At the PBEsol on r2SCAN+rVV10 geometries level, a free-standing (112) slab of tetragonal (P42/nmc) Hf0.5Zr0.5O2 with 8 cation layers (indexed on a 3.6 × 3.6 × 5.2 Å cell, Hf and Zr in alternate planes, with 1 × (O added as a peroxide) on each face per 37 Å² cell) (remark: not checked against measurements; rough, as the bare film leaves this phase) shows an adsorption energy per O atom as peroxide, relative to the bare film and O2 (negative if favorable) of -0.155 eV. According to PBEsol on r2SCAN+rVV10 geometries, a free-standing (112) slab of tetragonal (P42/nmc) HfO2 with 8 cation layers (indexed on a 3.6 × 3.6 × 5.2 Å cell, with 5 H2O taken up on each face per 36 Å² cell) (remark: the same calculation in r2SCAN+rVV10 missed its lab check; the film left that phase as it relaxed, and what it became depends on the search) has a reaction energy per H2O taken up by the bare film (negative if exothermic) of -1.354 eV. At the one-shot HSE06 on r2SCAN+rVV10 orbitals and geometries level, a Pbcn ZrO2 (101) slab in vacuum (8 cation layers) (indexed on a 5.0 × 5.6 × 5.2 Å cell, with 3 H2O taken up on each face per 41 Å² cell) (remark: the same calculation in r2SCAN+rVV10 missed its lab check; the Pbcn crystal isn't quite a minimum; rough, as the bare film leaves this phase) shows a reaction energy per H2O taken up by the bare film (negative if exothermic) of -0.938 eV.